Computed values

r²SCAN predicts that the (211) Co<sub>2</sub>FeTi surface (#225) has a surface energy of 2.8 J/m^2.
r²SCAN gives the (102) Zn<sub>2</sub>MgNF<sub>3</sub> surface (#123) a surface energy of 0.8 J/m^2.
r2SCAN+rVV10 predicts that the (0001) C<sub>2</sub>H<sub>2</sub>B<sub>3</sub>N<sub>3</sub> surface (#160) has a surface energy of 0.2 J/m^2.
r2SCAN+rVV10 gives the (112) MgCuAgGeTe<sub>4</sub> surface (#82) (remark: may be polar) a surface energy of 0.5 J/m^2.
r²SCAN gives the (210) Sc<sub>2</sub>TmLaO<sub>6</sub> surface (#26) a surface energy of 1.5 J/m^2.
r²SCAN predicts that the (10-12) TiNaS<sub>2</sub> surface (#194) has a surface energy of 0.5 J/m^2.
r²SCAN gives the (331) SnCuSc surface (#216) a surface energy of 1.6 J/m^2.
r2SCAN+U predicts that the (20-3) surface of BaMnAlF7 (C2/c) has a surface energy of 0.6 J/m^2.